## Nb3C(031) slab (#59)
DFT (r2SCAN) results
surface energy: 2.52 J/m2

## Zn2La4O(112) slab (#139)
r2SCAN+rVV10 results
surface energy: 1.06 J/m2

## TaBiO4(110) slab (#60)
r2SCAN+rVV10 results
surface energy: 0.62 J/m2

## Cu3Ag3P2S8(010) slab (#1)
r2SCAN+rVV10 results
surface energy: 0.36 J/m2

## Sr2MnZn2As2O2 (I4/mmm), (107) surface
DFT (r2SCAN) results
surface energy: 0.79 J/m2

## Sn2Sc6O(10-10) slab (#164)
DFT (r2SCAN) results
surface energy: 1.12 J/m2

## BiSn4In(310) slab (#12)
DFT (r2SCAN) results
surface energy: 0.16 J/m2

## Cu2Ni5V(114) slab (#139), NM calculation
DFT (r2SCAN) results
surface energy: 2.21 J/m2